DFT results

With rev-vdW-DF2, we obtain for atomic fluorine incorporated interstitially just below the (111)-oriented Pd surface (1.7 F atoms/nm², most stable site 2.15 to 4.3 Å deep) (remark: a host atom moved far off its site) a lowest of the three vibrational frequencies of F (host atoms fixed) of 155 cm-1, a F vibrational frequency (second highest of three modes, frozen lattice) of 163 cm-1 and a ν_max(F) (highest of 3 modes, fixed host) of 375 cm-1.
Calculations on an additional F atom in a-Ti35Si22N43 (in one cell, at the most stable site, with nearby atoms Si 1.70, Ti 2.28, Ti 2.61, Ti 2.67 Å away) with r2SCAN (remark: a most stable site has a host atom moved to another place, and a lower one may have been missed; a learned potential made the glass) yield a lowest of the three F vibrational frequencies with host atoms fixed of 222 cm-1, a second-highest of the three vibrational frequencies of F in the frozen host of 289 cm-1 and a fluorine vibrational wavenumber in the fixed host (highest of three modes) of 535 cm-1.
Calculations on subsurface interstitial F under the W(110) surface (the most weakly bound atom of an adsorbed layer of 10.5 F atoms/nm² (6 per cell), with the others left on the surface, most stable site 2.15 to 4.3 Å deep) with rev-vdW-DF2 yield a lowest of the three vibrational frequencies of F (host atoms fixed) of 374 cm-1, a F vibrational frequency (second highest of three modes, frozen lattice) of 527 cm-1 and a ν_max(F) (highest of 3 modes, fixed host) of 556 cm-1.